{"formula": "diamond cubic silicon", "case": "F interstitial paired with a substitutional Au dopant, charge 0, spin 1, about Cs symmetry, nucleus: Si with 4 Si at 2.36 Å, 3.71 Å from the atom with the most spin, mean of 4 alike", "xc": "r2SCAN on HSE06 geometries", "remark": "the ground state is unsure", "net spin on the atom (in its Voronoi cell) [electrons]": 0.023}
{"formula": "β-silicon nitride", "case": "H interstitial paired with a substitutional B impurity at the Si site, charge -1, spin 1/2, about C1 symmetry, nucleus: Si with 4 N at 1.73 to 1.74 Å, 2.79 Å from the atom with the most spin", "xc": "DD-PBE0 on HSE06 geometries", "remark": "this charge is never the stable one", "net spin on the atom (in its Voronoi cell) [electrons]": -0.001}
{"formula": "monoclinic HfO2", "sg": "P21/c", "case": "In on Hf's site, charge 0, spin 1/2, about C1 symmetry, nucleus: Hf with 7 O at 2.03 to 2.27 Å, 4.68 Å from the atom with the most spin", "xc": "PBEsol on HSE06 geometries", "remark": "a lower, rearranged state exists", "net spin on the atom (in its Voronoi cell) [electrons]": 0.002}
{"formula": "4H-silicon carbide", "case": "B interstitial, 4H polytype, charge 0, spin 1/2, about Cs symmetry, nucleus: Si with 3 C at 1.86 to 1.89 Å and 1 B at 1.90 Å, 2.57 Å from the atom with the most spin", "xc": "r2SCAN on HSE06 geometries", "remark": "this charge is never the stable one", "net spin on the atom (in its Voronoi cell) [electrons]": 0.065}
{"formula": "zinc-blende SiGe", "sg": "F4̄3m, cubic", "case": "silicon–germanium divacancy, an ordered alloy, charge +1, spin 1/2, about Cs symmetry, nucleus: Si with 4 Ge at 2.39 to 2.42 Å, 3.94 Å from the atom with the most spin, mean of 2 alike", "xc": "PBEsol on HSE06 geometries", "net spin on the atom (in its Voronoi cell) [electrons]": 0.019}
{"formula": "quartz (silica)", "sg": "P3₂21, trigonal", "case": "substitutional C impurity at the O site paired with a substitutional C impurity at the O site, charge -1, spin 1/2, about C1 symmetry, nucleus: Si with 3 O at 1.63 to 1.66 Å and 1 C at 1.80 Å, 2.83 Å from the atom with the most spin", "xc": "PBEsol on HSE06 geometries", "net spin on the atom (in its Voronoi cell) [electrons]": 0.040}
{"formula": "Si2N2O", "sg": "Cmc21", "case": "vacancy of N, charge +2, spin 1/2, about C1 symmetry, nucleus: Si with 1 O at 1.67 Å and 3 N at 1.71 to 1.72 Å, 5.17 Å from the atom with the most spin", "xc": "r2SCAN on HSE06 geometries", "remark": "this charge is never the stable one", "net spin on the atom (in its Voronoi cell) [electrons]": 0.004}
{"formula": "monoclinic zirconia", "case": "O vacancy defect, charge +1, spin 1/2, on the O site with 3 Zr at a mean 2.09 Å, about C1 symmetry, nucleus: O with 4 Zr at 2.10 to 2.28 Å, 4.98 Å from the atom with the most spin", "xc": "r2SCAN on HSE06 geometries", "net spin on the atom (in its Voronoi cell) [electrons]": 0.009}
{"formula": "InGaZnO₄ (IGZO)", "sg": "P2/m, monoclinic", "case": "F interstitial paired with a substitutional Si impurity at the Ga site, Ga and Zn ordered in rows, charge +1, spin 1/2, about C1 symmetry, nucleus: Si with 4 O at 1.64 to 1.68 Å, part of the defect, 4.23 Å from the atom with the most spin", "xc": "r2SCAN on HSE06 geometries", "remark": "a lower, rearranged state exists", "net spin on the atom (in its Voronoi cell) [electrons]": 0.000}
{"formula": "rutile SnO2", "sg": "P42/mnm", "case": "vacancy of O, charge +1, spin 1/2, about C2v symmetry, nucleus: Sn with 5 O at 1.98 to 2.04 Å, 3.98 Å from the atom with the most spin", "xc": "DFT-HSE06", "net spin on the atom (in its Voronoi cell) [electrons]": 0.099, "net s spin on the atom (in its PAW sphere) [electrons]": 0.022, "net p spin on the atom (in its PAW sphere) [electrons]": 0.011, "net d spin on the atom (in its PAW sphere) [electrons]": 0.009, "net f spin on the atom (in its PAW sphere) [electrons]": 0.002}